Crystal; Symmetry; Case; Functional; Remark; Calculated widest gap near the Fermi level [eV]; Calculated gap between filled and empty levels [eV]
MgPtO3; R3c; point defect In(Mg), 1 out of 8; MN15-L; doubtful: the moment doesn't fit the electron count, so bands are partly filled on this k-mesh; 1.633; 0.000